Computed values

crystal & method & remark & activation barrier from the separately adsorbed reactants [eV] \\
\hline
step in which adsorbed RuCl2(CO)3 and adsorbed Zn react to give adsorbed RuCl(CO)3 and adsorbed ZnCl on Ru(0001) & RPBE//rev-vdW-DF2 & only an estimate, as no saddle converged & 0.43 \\